Computed values

crystal	symmetry	system	functional	remark	result
Ni2Al3	P-3m1	dissolved Fe, rich limits set by the pure elements or spontaneous vacancies, ignoring other compounds	RPBE on r2SCAN geometries	the same calculation in r2SCAN missed its lab check	activation energy for Al-vacancy-mediated diffusion at equilibrium under Ni-rich conditions, referenced to the most stable site 2.58 eV; equilibrium activation energy Q for diffusion via Al vacancies in the Al-rich limit, measured from its lowest-energy site 5.55 eV
Ti-Al compound TiAl3	I4/mmm, No. 139	Re impurity, rich limits set by the pure elements or spontaneous vacancies, ignoring other compounds	r2SCAN	this method missed its lab check; this route is in doubt	activation energy for Al-vacancy-mediated diffusion at equilibrium under Ti-rich conditions, referenced to the most stable site 2.91 eV; equilibrium activation energy Q for diffusion via Al vacancies in the Al-rich limit, measured from its lowest-energy site 5.66 eV